DFT results

crystal & case & theory & remark & result \\
\hline
decomposition of adsorbed Ti(CH3CH(CH2)CH3)Cl3 to adsorbed TiCl3 and CH3CH(CH2)CH3 on the aluminum-terminated (110) surface of γ-TiAl & - & rev-vdW-DF2 & this method missed its lab check & activation barrier from the adsorbed reactant 0.61 eV \\
MoO2Cl2 on bare hex-La2O3(0001) & molecular adsorbate, areal density 0.83 nm⁻² & r2SCAN+rVV10 & - & shortest bond from adsorbate Cl to surface La 2.98 Å; shortest bond from adsorbate O to surface La 2.61 Å; shortest bond from adsorbate Mo to surface O 1.90 Å; largest change in Mo-Cl bond length on adsorption 0.201 Å; largest change in Mo-O bond length on adsorption 0.048 Å \\
o-HfO2 (Pca2₁, polar) & biaxially strained (-2%) (001) film, monodomain state, direction 1 the long axis and direction 3 the polar axis, with P measured from fluorite & r2SCAN+rVV10 & - & clamped-ion piezoelectric constant e33 0.67 C/m²; internal-strain part of the piezoelectric constant e33 -1.49 C/m²; clamped-ion elastic constant C33 472 GPa \\
gas-phase ion-pair formation e⁻ + IrMe(CO)3 → IrMe(CO)2⁻ + CO⁺ + e⁻ & - & r2SCAN-D4//ωB97X-D3(BJ) & not checked against measurements & thermochemical threshold energy at 0 K 14.06 eV \\
the aqueous conversion of [Mn(NH3)3(OH)(H2O)]⁺ (trigonal bipyramidal, sextet) to [Mn(NH3)3(OH)]⁺ (tetrahedral, sextet) & balanced by liquid water & PBE0-D3(BJ)/SMD//B3LYP-D4 with no outer waters & not checked against measurements & standard Gibbs energy change at 25 °C -4.9 kJ/mol \\
aqueous complexation reaction [Ru(C3H4N2)(H2O)5]3+ + C3H4N2 = [Ru(C3H4N2)2(H2O)4]3+ + H2O & ligand, in any protonation state: pyrazole & ωB97M-V/C-PCM//B3LYP-D4 with no outer waters & the same calculation in ωB97M-V/SMD missed its lab check & log10 of the binding constant at 25 °C 9.3 \\
anatase-phase TiO2 & (001) film strained 50% of the way to the lattice of SrVO3, space group I41/amd, the ideal anatase cell's axes a ≤ b, single domain at 0 K and fixed strain & DFT (LDA) & the same calculation in r2SCAN+rVV10 missed its lab check & permittivity between fields of ±1 MV/cm (normal to the film) 27.3; polarization induced by 1 MV/cm (normal to the film) 2.33 μC/cm²; energy density stored at 1 MV/cm (normal to the film) 1.16 J/cm³ \\
interstitial carbon near the 4H-SiC(1-100)/SiO2 interface & 0.2 Å into the 4H-SiC from interface 1, bonded to 1 C + 1 O at charge +2, bonded to 1 C + 1 O + 1 Si at charge -4 & DFT-HSE06 & one site in one model; its depth differs with its charge & net spin moment (charge state -1) 1 μB; length of the C atom's shortest bond, to O (charge state -1) 1.182 Å; intrinsic atomic orbital (IAO) charge of the C atom (charge state -1) 0.27 e; largest Hirshfeld spin of one atom, on C (charge state -1) 0.47 μB \\
dissociation of [MoO3(H3SiO4)]⁻ into [MoO3(H2SiO4)]²⁻ and H⁺ in water & ligand, in any protonation state: silicate & r2SCAN-D4/SMD//B3LYP-D4 with 12 explicit outer waters & the same calculation in ωB97M-V/SMD missed its lab check; the method's mean absolute error on like measurements is 2.6 log units & pKa at 25 °C 8.6 \\
gas-phase dissociative electron attachment e⁻ + InMe3(C2H4) → InMe2(C2H4) + CH3⁻ & - & ωB97M-V//ωB97X-D3(BJ) & not checked against measurements & thermochemical threshold energy at 0 K 2.68 eV \\
organosilicate glass (SiCOH) with two methyl groups to three Si (modelled as Si27C18O45H54) & one HF molecule, at one cell's bottleneck, centred 1.49 Å from the nearest atom of the undisturbed glass, closest contact H to O 1.56 Å & transition-state theory on r2SCAN+rVV10 & not checked against measurements; the glass is a bond-switching model; may hold only below about 10^3 Pa; what the saddle joins is unconfirmed; a lower path may be missing; the top is approximate, as no saddle converged; uncertain by an order of magnitude or more; a real film may be far more permeable & log10 of the permeability in mol/(m s Pa) (that cell's, dilute gas, 25 °C) -14.2 \\
Zn on W's site in amorphous WN & mean over sites & RPBE on r2SCAN geometries & not checked against measurements; a learned potential made the glass & substitution energy (against bulk Zn and bulk W) 0.96 eV \\
amorphous In-Ga-Zn-O (In:Ga:Zn = 5:1:6) & O atom (bonded to 2 In and 2 Zn; 2.92 Å from the defect) at interstitial H (charge -1; as H on metal; nearest metals In at 1.9 Å, In at 2.0 Å, In at 2.2 Å, Zn at 2.9 Å and In at 3.5 Å) & DFT-r2SCAN & such values missed their lab check; a learned potential made the glass; usually not the lowest form at this charge; includes a lasting rearrangement of the glass & quadrupole coupling C_Q of ¹⁷O -1.25 MHz; field-gradient asymmetry η 0.61 \\
sinoite (Si2N2O) & Si-site Ni, ground-state structure at each charge state q & DFT-HSE06 & the spin is unsure; not checked against measurements & relaxation volume (charge 0) 7.0 Å³ \\
reorganized amorphous SiO2 surface with F after removal of 2.1 O/nm² and addition of 2 F in place of each & reaction O(surface) + F2(g) → 2 F(surface) + 1/2 O2(g), surface unit cell of 1.45 nm² & r2SCAN+rVV10 & not checked against measurements; one patch of a glass that a learned potential made & mean reaction energy (from zero up to this coverage) -4.28 eV \\
Pt(111), with a quarter layer of O in fcc hollows (2×2) & etch step HF(g) → F (on 1 Pt) + H (on 1 O) (HF splitting its H-F bond, starting over Pt and O), surface unit cell of 1.07 nm² & transition-state theory on rev-vdW-DF2//r2SCAN+rVV10 & not checked against measurements; its electronic state is in doubt & log10 of the rate of crossing the barrier in s⁻¹ (from the gas at 1 Torr, per free site, 25 °C) 1.4; log10 of the rate of crossing the barrier in s⁻¹ (from the gas at 1 Torr, per free site, 250 °C) 2.0; log10 of the rate of crossing the barrier in s⁻¹ (from the gas at 1 Torr, per free site, 600 °C) 2.4; log10 of the rate constant of crossing the barrier in s⁻¹ (from the adsorbed state, 25 °C) 7.4; log10 of the rate constant of crossing the barrier in s⁻¹ (from the adsorbed state, 250 °C) 9.3 \\
ZB InAs & Ta interstitial & DD-RSH-CAM & - & distance from the Ta atom to its nearest neighbour, As (charge +4) 2.52 Å; distance from the Ta atom to its nearest neighbour, As (charge +3) 2.49 Å \\
amorphous In-Ga-Zn oxide (In:Ga:Zn = 3:1:1) & O atom (neighbours Zn at 1.98 Å (which has 5 O), Zn at 2.05 Å (5 O), In at 2.08 Å (5 O), In at 2.46 Å (6 O)), defect-free, quenched sample 1, 1 eV broadening, energy scale calibrated to ZnO's measured peak & LAK with a full core hole on r2SCAN geometries & not checked against measurements; a learned potential made the glass & peak cross-section of the O K-edge absorption (1st of 3 peaks) 1.03 Mb; peak cross-section of the O K-edge absorption (2nd of 3 peaks) 0.56 Mb; peak cross-section of the O K-edge absorption (3rd of 3 peaks) 0.41 Mb \\
MFM capacitor at V = 0 (film: Pca21 Hf0.5Zr0.5O2 (001), both electrodes: Mo (110)) & abrupt-interface single-domain slab with 8 cation planes, ordered cation arrangement, film lattice imposed in plane on bcc Mo, zero of polarization at cubic fluorite, 1/2 O inserted at the top interface per topmost cation, P toward the top electrode & TASK on r2SCAN+rVV10 geometries & not checked against measurements & shift of the top interface's electron barrier from the stoichiometric interface's 0.09 eV \\
180° wall between polar domains on the (21-30) plane of wurtzite Al0.500Sc0.500N & IDB* structure, kink-kink separation 2.5 cells, kink-mediated wall motion using the existing kinks, one random occupation of 216 sites & r2SCAN on r2SCAN+rVV10 geometries & not checked against measurements & wall energy 162 mJ/m² \\
amorphous Si3N4 with 4.3 NH2 and 4.3 NH per 100 Å² of surface & inhibitor layer of ethanol (bound by EtOH → C2H5O* + H*, opening a bond of the surface), 1.16 nm² surface unit cell & rev-vdW-DF2//r2SCAN+rVV10 & r2SCAN+rVV10 missed its lab check on layers' densities and losses; one more molecule would fit; one patch of a glass that a learned potential made; sensitive to the site; the slab has a lower form; this layer may not form & saturation coverage (until sites run out or further molecules gain over 1.0 eV less than the first) 2.6 molecules per nm² \\
Ge(100)-(2×1), with one Cl on each dimer atom & recoil ejection of GeCl from the surface, kick along the outward normal to the group GeCl as a whole, which has 3 Ge-Ge bonds to the surface and whose Ge lies 2.03 Å below the highest atom, 1.28 nm² cell at 0 K & r2SCAN molecular dynamics & not checked against measurements & outward kinetic energy left to the GeCl once it has escaped (estimated after a recoil of 6.496 eV) 0.25 eV; outward kinetic energy left to the GeCl once it has escaped (estimated after a recoil of 7.052 eV) 0.96 eV \\
gaseous IrCl(OH)⁻ & triplet, anion of: chloro(hydroxo)iridium & ωB97X-D3(BJ) & - & zero-point energy 0.353 eV \\
single gas-phase pair of neutral Na and Zr atoms & lowest electronic state found, interaction energy divided by the bare nuclear Coulomb repulsion & scalar-relativistic r2SCAN & not checked against measurements & screening function (0.2 Å apart) 0.264; screening function (0.25 Å apart) 0.205; screening function (0.3 Å apart) 0.161; screening function (0.35 Å apart) 0.128; screening function (0.4 Å apart) 0.104; screening function (0.45 Å apart) 0.0863 \\